Relaxed structures from a DFT study of Co on Re's site at the I2 stacking fault on (0001) in Re (P63/mmc)

They can include metastable forms and reference structures, such as a clean host or a free molecule. Learned potentials proposed many of the starting structures, and made any amorphous part.

A guest at one site (CoRe143, net moment 0.7 μB), relaxed in r2SCAN:
144
Lattice="8.2762 -4.7783 0 0 9.5565 0 -1.3794 -0.7964 26.7764" pbc="T T T"
Re 2.759 0.004 -0.002
Re 1.383 2.387 -0.002
Re 6.894 -3.983 2.218
Re 2.756 -1.595 2.218
Re 4.136 0.796 2.218
Re 6.895 0.795 2.221
Re -0.003 3.184 2.218
Re 2.757 3.184 2.218
Re 4.136 5.574 2.221
Re -0.003 7.962 2.218
Re 5.515 -1.593 2.256
Re 1.377 0.795 2.262
Re 5.516 3.185 2.256
Re 1.378 5.573 2.256
Re 4.132 -2.39 4.466
Re 6.901 -2.39 4.465
Re -0.003 -0.002 4.46
Re 2.766 -0.001 4.46
Re 5.518 0.008 4.465
Re 1.382 2.396 4.46
Re 4.137 2.389 4.466
Re 6.906 2.388 4.465
Re -0.004 4.773 4.466
Re 2.766 4.775 4.465
Re 5.521 4.786 4.465
Re 1.381 7.172 4.465
Re 1.376 0.794 6.648
Re 6.898 -3.984 6.718
Re 2.756 -1.59 6.718
Re 5.516 -1.594 6.671
Re 4.132 0.794 6.718
Re 6.895 0.795 6.714
Re 0.001 3.182 6.718
Re 2.754 3.181 6.718
Re 5.515 3.184 6.672
Re 1.378 5.574 6.671
Re 4.136 5.573 6.714
Re -0.001 7.966 6.718
Re 4.136 -2.384 8.916
Re 6.883 -2.379 8.914
Re 0.025 0.014 8.942
Re 2.738 0.015 8.941
Re 5.514 0.003 8.916
Re 1.382 2.364 8.941
Re 4.157 2.4 8.914
Re 6.904 2.393 8.917
Re 0.003 4.774 8.916
Re 2.76 4.774 8.916
Re 5.525 4.782 8.917
Re 1.382 7.15 8.914
Re 6.934 -3.988 11.145
Re 2.741 -1.557 11.146
Re 4.099 0.791 11.145
Re 0.022 3.153 11.146
Re 2.735 3.154 11.145
Re 0.014 7.999 11.145
Re 5.521 -1.596 11.175
Co 1.379 0.796 11.162
Re 6.896 0.795 11.152
Re 5.512 3.182 11.175
Re 1.378 5.579 11.175
Re 4.137 5.575 11.152
Re 1.379 -0.769 13.339
Re 0.024 1.579 13.339
Re 2.737 1.58 13.339
Re 5.524 -3.193 13.373
Re 4.151 -0.803 13.378
Re 6.907 -0.799 13.373
Re 5.512 1.584 13.373
Re 1.38 3.996 13.378
Re 4.128 3.981 13.373
Re 6.885 3.975 13.378
Re -0.004 6.38 13.373
Re 2.761 6.381 13.373
Re 4.134 -2.391 15.612
Re 6.896 -2.391 15.619
Re -0.003 -0.002 15.611
Re 2.757 -0.002 15.619
Re 5.514 0 15.619
Re 1.377 2.389 15.619
Re 4.134 2.387 15.612
Re 6.897 2.388 15.62
Re -0.004 4.776 15.612
Re 2.757 4.775 15.619
Re 5.516 4.779 15.62
Re 1.377 7.168 15.619
Re 5.518 -3.183 17.84
Re 1.381 -0.794 17.836
Re 4.139 -0.796 17.835
Re 6.899 -0.795 17.839
Re 0.003 1.593 17.836
Re 2.761 1.594 17.835
Re 5.518 1.596 17.839
Re 1.38 3.983 17.835
Re 4.141 3.981 17.839
Re 6.902 3.985 17.834
Re 0.003 6.37 17.84
Re 2.761 6.373 17.839
Re 4.136 -2.39 20.086
Re 6.895 -2.39 20.069
Re -0.003 -0.002 20.086
Re 2.757 -0.001 20.068
Re 5.516 -0.002 20.07
Re 1.378 2.388 20.068
Re 4.136 2.388 20.085
Re 6.895 2.388 20.069
Re -0.001 4.777 20.086
Re 2.757 4.778 20.07
Re 5.515 4.777 20.069
Re 1.378 7.167 20.069
Re 5.522 -3.185 22.306
Re 1.385 -0.796 22.305
Re 4.141 -0.792 22.306
Re 6.897 -0.796 22.307
Re 0.003 1.597 22.305
Re 2.76 1.593 22.305
Re 5.523 1.594 22.305
Re 1.385 3.982 22.306
Re 4.142 3.986 22.305
Re 6.898 3.983 22.307
Re 0.003 6.375 22.306
Re 2.759 6.371 22.307
Re 4.136 -2.391 24.524
Re -0.003 -0.002 24.522
Re 5.514 -0.001 24.549
Re 4.135 2.387 24.524
Re 6.894 2.387 24.55
Re -0.002 4.777 24.524
Re 2.756 4.776 24.549
Re 5.514 4.777 24.55
Re 6.895 -2.39 24.551
Re 2.756 -0.002 24.551
Re 1.376 2.388 24.551
Re 1.377 7.166 24.551
Re 2.766 -3.182 26.773
Re 5.517 -3.182 26.773
Re -1.373 -0.793 26.774
Re 4.142 -0.799 26.773
Re 2.765 1.596 26.772
Re 5.517 1.596 26.773
Re -1.373 3.986 26.773
Re 1.379 3.987 26.773
Re 4.141 3.979 26.773
Re 0.003 6.369 26.773

A guest at one site (CoRe143), relaxed in r2SCAN:
144
Lattice="8.2762 -4.7783 0 0 9.5565 0 -1.3794 -0.7964 26.7764" pbc="T T T"
Re 4.141 -2.387 0.017
Re 0.003 0.002 0.023
Re 4.141 2.391 0.017
Re 0.003 4.78 0.017
Re 6.889 -3.981 2.234
Re 2.754 -1.593 2.243
Re 5.521 -1.592 2.239
Re 1.382 0.798 2.236
Re 4.134 0.789 2.236
Re 6.891 0.799 2.235
Re -0.003 3.182 2.243
Re 2.751 3.186 2.236
Re 5.518 3.186 2.246
Re 1.381 5.577 2.239
Re 4.138 5.568 2.235
Re -0.003 7.957 2.234
Re 4.137 -2.387 4.443
Re 0.001 0.001 4.399
Re 4.142 2.392 4.443
Re 0.001 4.776 4.443
Re 6.9 -2.392 4.48
Re 2.757 0.002 4.48
Re 5.52 0.002 4.47
Re 1.381 2.386 4.48
Re 6.902 2.394 4.48
Re 2.761 4.779 4.47
Re 5.524 4.781 4.48
Re 1.379 7.172 4.48
Re 6.918 -3.996 6.74
Re 2.773 -1.602 6.686
Re 5.522 -1.598 6.697
Re 1.354 0.782 6.74
Re 4.13 0.792 6.699
Re 6.896 0.803 6.7
Re -0.001 3.202 6.686
Re 2.751 3.181 6.699
Re 5.5 3.175 6.685
Re 1.377 5.582 6.697
Re 4.143 5.571 6.7
Re -0.002 7.99 6.74
Re 4.137 -2.385 8.917
Re 6.899 -2.422 8.897
Co 0.002 0.001 8.916
Re 2.732 0.02 8.897
Re 5.521 0.001 8.904
Re 1.383 2.356 8.897
Re 4.144 2.393 8.917
Re 6.929 2.408 8.897
Re 0.003 4.775 8.917
Re 2.762 4.78 8.904
Re 5.55 4.797 8.897
Re 1.352 7.186 8.897
Re 6.919 -3.995 11.112
Re 1.357 0.783 11.112
Re -0.001 7.99 11.112
Re 2.77 -1.598 11.165
Re 5.524 -1.595 11.154
Re 4.132 0.79 11.153
Re 6.895 0.804 11.152
Re 0.001 3.198 11.165
Re 2.75 3.184 11.153
Re 5.504 3.178 11.166
Re 1.381 5.581 11.154
Re 4.143 5.569 11.152
Re 5.521 -3.187 13.364
Re 1.383 -0.797 13.366
Re 4.14 -0.797 13.373
Re 6.897 -0.795 13.366
Re 0.001 1.596 13.366
Re 2.757 1.592 13.359
Re 5.517 1.593 13.373
Re 1.38 3.983 13.373
Re 4.138 3.982 13.373
Re 6.895 3.981 13.358
Re 0 6.375 13.364
Re 2.76 6.371 13.366
Re 4.135 -2.392 15.618
Re 6.895 -2.391 15.62
Re -0.003 -0.002 15.617
Re 2.754 0.001 15.62
Re 5.516 -0.002 15.624
Re 1.378 2.385 15.62
Re 4.134 2.387 15.617
Re 6.896 2.391 15.62
Re -0.004 4.776 15.618
Re 2.756 4.778 15.624
Re 5.518 4.776 15.62
Re 1.377 7.167 15.62
Re 5.519 -3.184 17.835
Re 1.381 -0.795 17.832
Re 4.14 -0.796 17.836
Re 6.899 -0.796 17.849
Re 0.002 1.593 17.832
Re 5.519 1.594 17.834
Re 1.381 3.983 17.836
Re 4.14 3.982 17.834
Re 6.898 3.983 17.849
Re 0.002 6.371 17.835
Re 2.76 6.373 17.849
Re 2.761 1.594 17.851
Re 4.138 -2.389 20.081
Re 6.894 -2.393 20.079
Re 0.001 0 20.078
Re 2.756 -0.003 20.077
Re 5.513 0 20.077
Re 1.375 2.388 20.077
Re 4.139 2.39 20.082
Re 6.895 2.386 20.078
Re 0 4.778 20.081
Re 2.757 4.774 20.077
Re 5.514 4.778 20.078
Re 1.375 7.167 20.079
Re 5.52 -3.184 22.315
Re 1.382 -0.795 22.316
Re 4.141 -0.795 22.313
Re 6.898 -0.795 22.293
Re 0.003 1.594 22.316
Re 2.761 1.594 22.293
Re 5.52 1.594 22.315
Re 1.382 3.983 22.313
Re 4.141 3.984 22.315
Re 6.899 3.983 22.287
Re 0.002 6.372 22.315
Re 2.761 6.372 22.293
Re 4.132 -2.392 24.543
Re 6.894 -2.388 24.545
Re -0.005 -0.003 24.55
Re 2.756 0.001 24.547
Re 5.517 -0.004 24.547
Re 1.379 2.386 24.547
Re 4.132 2.385 24.542
Re -0.006 4.774 24.543
Re 2.755 4.78 24.547
Re 1.379 7.164 24.545
Re 6.893 2.391 24.551
Re 5.517 4.774 24.551
Re 5.52 -3.183 26.761
Re 1.383 -0.795 26.76
Re 4.141 -0.796 26.768
Re 0.003 1.595 26.76
Re 5.519 1.595 26.761
Re 1.382 3.984 26.768
Re 4.141 3.983 26.761
Re 0.003 6.372 26.761

A guest at one site (CoRe143), relaxed in r2SCAN:
144
Lattice="8.2762 -4.7783 0 0 9.5565 0 -1.3794 -0.7964 26.7764" pbc="T T T"
Re 4.136 -2.389 0.002
Re 6.901 -2.388 0.006
Re 5.519 0.007 0.002
Re 4.14 2.39 0.006
Re 6.905 2.39 0.002
Re -0.001 4.776 0.002
Re 2.766 4.776 0.002
Re 5.522 4.785 0.002
Re 1.382 7.17 0.006
Re 5.515 -1.594 2.222
Re 1.376 0.794 2.197
Re 6.894 0.795 2.245
Re 5.514 3.183 2.221
Re 1.377 5.574 2.222
Re 4.136 5.573 2.245
Re 6.898 -3.984 2.253
Re 2.755 -1.591 2.253
Re 4.132 0.794 2.253
Re 0 3.181 2.253
Re 2.753 3.181 2.253
Re -0.001 7.966 2.253
Re 6.887 -2.381 4.449
Re 1.381 7.155 4.449
Re 4.134 -2.384 4.463
Re 0.024 0.014 4.494
Re 2.739 0.014 4.492
Re 5.512 0.004 4.463
Re 1.382 2.366 4.492
Re 4.153 2.398 4.45
Re 6.905 2.394 4.462
Re 0.003 4.772 4.463
Re 2.76 4.772 4.463
Re 5.526 4.783 4.462
Re 6.931 -3.999 6.687
Re 2.751 -1.554 6.686
Re 5.519 -1.596 6.697
Co 1.378 0.795 6.703
Re 4.1 0.779 6.686
Re 6.895 0.795 6.684
Re 0.03 3.16 6.686
Re 2.725 3.161 6.686
Re 5.511 3.182 6.698
Re 1.377 5.578 6.697
Re 4.136 5.574 6.684
Re 0.002 8.002 6.687
Re 4.134 -2.385 8.899
Re 6.891 -2.383 8.912
Re 0.018 0.011 8.869
Re 2.744 0.011 8.871
Re 5.515 0.005 8.899
Re 1.382 2.371 8.871
Re 4.149 2.396 8.911
Re 6.906 2.393 8.899
Re 0.001 4.773 8.899
Re 2.762 4.773 8.899
Re 5.525 4.784 8.899
Re 1.382 7.159 8.912
Re 6.902 -3.982 11.138
Re 2.756 -1.587 11.139
Re 5.52 -1.594 11.148
Re 4.132 0.796 11.139
Re 6.897 0.796 11.149
Re 0.004 3.18 11.139
Re 2.756 3.18 11.139
Re 5.514 3.184 11.149
Re 1.38 5.577 11.148
Re 4.138 5.575 11.149
Re 0.002 7.968 11.138
Re 1.379 0.796 11.18
Re 5.519 -3.186 13.369
Re 1.379 -0.798 13.37
Re 4.139 -0.796 13.367
Re 6.899 -0.797 13.367
Re -0.001 1.593 13.37
Re 2.761 1.594 13.371
Re 5.516 1.592 13.369
Re 1.38 3.982 13.367
Re 4.137 3.981 13.369
Re 6.897 3.982 13.367
Re 0.001 6.373 13.369
Re 2.759 6.373 13.367
Re 4.136 -2.391 15.627
Re 6.894 -2.39 15.622
Re -0.002 -0.001 15.626
Re 2.756 -0.001 15.618
Re 5.515 -0.002 15.621
Re 1.377 2.388 15.618
Re 4.136 2.388 15.627
Re 6.894 2.388 15.62
Re -0.002 4.777 15.627
Re 2.756 4.777 15.621
Re 5.515 4.776 15.62
Re 1.377 7.165 15.622
Re 5.52 -3.185 17.842
Re 1.382 -0.795 17.84
Re 4.141 -0.794 17.84
Re 6.899 -0.796 17.842
Re 0.002 1.594 17.84
Re 2.76 1.593 17.843
Re 5.521 1.593 17.842
Re 1.383 3.983 17.84
Re 4.14 3.985 17.842
Re 6.898 3.982 17.84
Re 0.001 6.373 17.842
Re 2.76 6.372 17.842
Re 4.137 -2.39 20.072
Re 6.895 -2.39 20.087
Re -0.002 -0.001 20.07
Re 2.757 -0.001 20.086
Re 5.515 -0.002 20.084
Re 1.377 2.388 20.086
Re 4.136 2.388 20.072
Re 6.895 2.388 20.086
Re -0.002 4.778 20.072
Re 2.756 4.777 20.084
Re 5.515 4.777 20.086
Re 1.377 7.167 20.087
Re 5.519 -3.183 22.308
Re 1.38 -0.793 22.312
Re 4.141 -0.797 22.312
Re 6.902 -0.793 22.31
Re 0.003 1.592 22.312
Re 2.763 1.595 22.307
Re 5.518 1.595 22.311
Re 1.38 3.985 22.312
Re 4.14 3.981 22.311
Re 6.902 3.985 22.313
Re 0.003 6.371 22.308
Re 2.764 6.374 22.31
Re 6.894 -2.391 24.54
Re 2.756 -0.002 24.54
Re 5.515 -0.002 24.543
Re 1.377 2.388 24.54
Re 6.893 2.387 24.54
Re 2.756 4.777 24.543
Re 5.514 4.776 24.54
Re 1.376 7.166 24.54
Re 4.136 -2.391 24.562
Re -0.003 -0.002 24.571
Re 4.134 2.387 24.562
Re -0.003 4.777 24.562
Re -1.379 -0.796 26.772
Re 1.386 -0.796 26.772
Re 0.003 1.598 26.772

A guest at one site (CoRe143), relaxed in r2SCAN:
144
Lattice="8.2762 -4.7783 0 0 9.5565 0 -1.3794 -0.7964 26.7764" pbc="T T T"
Re 4.134 -2.384 0.001
Re 0.024 0.014 0.035
Re 2.742 0.014 0.034
Re 5.513 0.006 0.001
Re 1.383 2.367 0.034
Re 6.908 2.394 0.002
Re 0.003 4.771 0.001
Re 2.762 4.772 0.001
Re 5.527 4.785 0.002
Re 6.93 -3.999 2.228
Re 2.75 -1.554 2.228
Re 5.518 -1.596 2.228
Co 1.377 0.795 2.229
Re 4.1 0.779 2.227
Re 6.895 0.794 2.227
Re 0.029 3.159 2.228
Re 2.725 3.161 2.227
Re 5.511 3.182 2.227
Re 1.377 5.577 2.228
Re 4.135 5.574 2.227
Re 0.001 8.001 2.228
Re 4.133 -2.383 4.446
Re 0.024 0.014 4.41
Re 2.74 0.013 4.412
Re 5.512 0.006 4.446
Re 1.382 2.366 4.412
Re 6.907 2.395 4.446
Re 0.002 4.771 4.446
Re 2.761 4.771 4.446
Re 5.527 4.784 4.446
Re 6.888 -2.382 4.459
Re 4.152 2.397 4.459
Re 1.382 7.156 4.459
Re 6.899 -3.984 6.67
Re 2.756 -1.59 6.67
Re 5.517 -1.594 6.686
Re 1.378 0.795 6.724
Re 4.133 0.795 6.67
Re 6.895 0.795 6.677
Re 0.001 3.182 6.67
Re 2.755 3.181 6.67
Re 5.515 3.184 6.687
Re 1.378 5.575 6.686
Re 4.137 5.574 6.677
Re -0.001 7.966 6.67
Re 4.138 -2.388 8.899
Re 6.899 -2.387 8.895
Re 0.001 0 8.904
Re 2.764 0 8.903
Re 5.519 0.005 8.899
Re 1.382 2.394 8.903
Re 4.141 2.391 8.895
Re 6.903 2.39 8.898
Re 0.001 4.778 8.899
Re 2.764 4.777 8.899
Re 5.522 4.783 8.898
Re 1.382 7.169 8.895
Re 5.516 -1.592 11.147
Re 1.38 0.797 11.138
Re 5.518 3.186 11.147
Re 1.379 5.573 11.147
Re 6.895 -3.982 11.158
Re 2.759 -1.593 11.158
Re 4.14 0.797 11.158
Re 6.897 0.796 11.151
Re 0 3.186 11.158
Re 2.76 3.186 11.158
Re 4.138 5.575 11.151
Re -0.001 7.963 11.158
Re 5.517 -3.184 13.374
Re 1.379 -0.795 13.372
Re 4.139 -0.796 13.375
Re 6.896 -0.797 13.374
Re 0.001 1.592 13.372
Re 2.758 1.593 13.374
Re 5.519 1.594 13.374
Re 1.38 3.982 13.375
Re 4.14 3.983 13.374
Re 6.896 3.981 13.375
Re 0.001 6.37 13.374
Re 2.758 6.371 13.374
Re 4.135 -2.391 15.625
Re 6.895 -2.391 15.63
Re -0.003 -0.002 15.622
Re 2.756 -0.002 15.63
Re 5.514 -0.001 15.629
Re 1.376 2.388 15.63
Re 4.135 2.387 15.624
Re 6.894 2.388 15.63
Re -0.003 4.777 15.625
Re 2.756 4.776 15.629
Re 5.515 4.777 15.63
Re 1.377 7.167 15.63
Re 5.518 -3.184 17.845
Re 1.38 -0.795 17.85
Re 4.14 -0.797 17.848
Re 6.899 -0.795 17.847
Re 0.002 1.593 17.85
Re 2.76 1.594 17.844
Re 5.518 1.594 17.848
Re 1.38 3.984 17.848
Re 4.14 3.981 17.848
Re 6.899 3.983 17.849
Re 0.002 6.371 17.845
Re 2.761 6.372 17.847
Re 4.136 -2.391 20.094
Re 6.895 -2.39 20.081
Re -0.002 -0.001 20.103
Re 2.757 -0.001 20.081
Re 5.515 -0.002 20.085
Re 1.377 2.389 20.081
Re 4.135 2.387 20.094
Re 6.894 2.387 20.081
Re -0.003 4.778 20.094
Re 2.756 4.777 20.085
Re 5.514 4.776 20.081
Re 1.377 7.166 20.081
Re 5.52 -3.184 22.321
Re 1.384 -0.796 22.31
Re 4.139 -0.791 22.317
Re 6.897 -0.798 22.317
Re 0.002 1.596 22.31
Re 2.761 1.594 22.322
Re 5.524 1.594 22.317
Re 1.385 3.98 22.317
Re 4.142 3.987 22.317
Re 6.897 3.982 22.312
Re 0.002 6.372 22.321
Re 2.757 6.372 22.317
Re 4.135 -2.391 24.545
Re -0.003 -0.002 24.517
Re 4.134 2.387 24.544
Re -0.003 4.776 24.545
Re 6.896 -2.394 24.563
Re 2.751 -0.003 24.564
Re 5.514 -0.002 24.556
Re 1.373 2.384 24.564
Re 6.895 2.391 24.564
Re 2.756 4.776 24.556
Re 5.519 4.776 24.564
Re 1.375 7.169 24.563
Re 5.509 -3.177 26.763
Re 2.774 1.602 26.763
Re 0.003 6.359 26.763

A guest at one site (CoRe143), relaxed in r2SCAN:
144
Lattice="8.2762 -4.7783 0 0 9.5565 0 -1.3794 -0.7964 26.7764" pbc="T T T"
Re 6.915 -3.995 2.185
Re 2.768 -1.6 2.234
Re 5.523 -1.598 2.219
Re 1.356 0.783 2.183
Re 4.129 0.79 2.219
Re 6.894 0.804 2.22
Re -0.002 3.197 2.234
Re 2.748 3.181 2.219
Re 5.503 3.177 2.234
Re 1.378 5.582 2.219
Re 4.143 5.569 2.22
Re -0.002 7.986 2.185
Re 4.14 -2.388 4.45
Re 6.901 -2.391 4.435
Re 2.756 0.002 4.435
Re 5.52 0.002 4.441
Re 1.38 2.386 4.435
Re 6.902 2.394 4.435
Re 0.002 4.779 4.45
Re 2.762 4.78 4.441
Re 5.525 4.78 4.435
Re 1.38 7.172 4.435
Re 0.002 0.001 4.478
Re 4.141 2.391 4.45
Re 6.894 -3.982 6.688
Re 2.758 -1.594 6.676
Re 5.519 -1.593 6.681
Re 1.38 0.797 6.687
Re 4.136 0.792 6.682
Re 6.893 0.798 6.682
Re -0.001 3.185 6.676
Re 2.754 3.185 6.682
Re 5.516 3.185 6.676
Re 1.38 5.577 6.681
Re 4.138 5.57 6.682
Re -0.001 7.961 6.688
Re 4.141 -2.387 8.898
Re 6.9 -2.387 8.905
Re 0.003 0.001 8.891
Re 2.762 0.002 8.905
Re 5.52 0.001 8.902
Re 1.383 2.391 8.905
Re 4.142 2.391 8.897
Re 6.899 2.39 8.906
Re 0.003 4.779 8.898
Re 2.761 4.78 8.902
Re 5.52 4.78 8.906
Re 1.383 7.169 8.905
Re 6.897 -3.981 11.153
Re 2.759 -1.592 11.157
Re 5.516 -1.594 11.155
Re 1.38 0.797 11.154
Re 4.139 0.797 11.155
Re 6.897 0.796 11.155
Re 0.001 3.185 11.157
Re 2.76 3.186 11.155
Re 5.516 3.185 11.157
Re 1.378 5.574 11.155
Re 4.138 5.575 11.155
Re 0 7.963 11.153
Re 5.517 -3.186 13.38
Re 1.38 -0.796 13.38
Re 4.138 -0.796 13.378
Re 6.897 -0.797 13.372
Re 0 1.593 13.38
Re 2.759 1.593 13.372
Re 5.517 1.593 13.38
Re 1.379 3.982 13.378
Re 4.138 3.982 13.38
Re 6.896 3.981 13.368
Re -0.001 6.371 13.38
Re 2.758 6.371 13.372
Re 4.134 -2.392 15.63
Re 6.894 -2.39 15.628
Re -0.004 -0.002 15.634
Re 2.756 0 15.63
Re 5.515 -0.003 15.631
Re 1.378 2.387 15.63
Re 4.134 2.387 15.629
Re 6.894 2.389 15.633
Re -0.004 4.776 15.63
Re 2.755 4.778 15.631
Re 5.516 4.776 15.633
Re 1.377 7.165 15.628
Re 5.519 -3.185 17.843
Re 1.381 -0.795 17.842
Re 4.139 -0.796 17.849
Re 0.002 1.594 17.842
Re 5.518 1.593 17.843
Re 1.38 3.983 17.849
Re 4.139 3.982 17.843
Re 0.002 6.372 17.843
Re 6.898 -0.796 17.859
Re 2.76 1.593 17.86
Re 6.898 3.982 17.869
Re 2.76 6.372 17.859
Re 4.139 -2.39 20.09
Re 6.894 -2.391 20.095
Re 0.001 0.001 20.086
Re 2.754 -0.006 20.09
Re 5.512 0.002 20.09
Re 1.372 2.388 20.09
Re 4.137 2.389 20.095
Re 6.895 2.384 20.086
Re 0 4.78 20.09
Re 2.758 4.772 20.09
Re 5.512 4.779 20.086
Re 1.376 7.166 20.095
Re 5.521 -3.187 22.33
Re 1.378 -0.794 22.331
Re 4.14 -0.795 22.322
Re 6.899 -0.796 22.308
Re 0.001 1.59 22.331
Re 2.762 1.595 22.308
Re 5.523 1.597 22.33
Re 1.382 3.983 22.322
Re 4.145 3.984 22.33
Re 6.899 3.983 22.271
Re 0 6.375 22.33
Re 2.76 6.373 22.308
Re 6.894 -2.377 24.537
Re 5.515 0.007 24.55
Re 4.122 2.38 24.537
Re 2.763 4.772 24.55
Re 1.388 7.159 24.537
Re 4.143 -2.396 24.55
Re -0.025 -0.014 24.587
Re 2.748 -0.006 24.551
Re 1.369 2.383 24.551
Re 6.894 2.412 24.586
Re -0.003 4.785 24.55
Re 5.536 4.764 24.586
Re 2.759 -3.181 26.771
Re 5.527 -3.223 26.768
Co -1.376 -0.794 26.771
Re 1.347 -0.778 26.768
Re 4.142 -0.795 26.769
Re 0 1.556 26.768
Re 2.766 1.597 26.772
Re 5.552 1.617 26.768
Re -1.375 3.979 26.771
Re 1.383 3.985 26.769
Re 4.176 4 26.768
Re -0.028 6.398 26.768
